Calculated properties

CaHgF2I2 in R-3m by PET-MAD-S 1.6+D3(BJ) (machine-learned potential) (remark: without LO-TO splitting) => top optical phonon 450 cm⁻¹
wurtzite aluminum monophosphide in P6_3mc, -2% uniaxial strain along [1-100] by GFN1-xTB (tight binding) (remark: without LO-TO splitting) => top optical phonon 384 cm⁻¹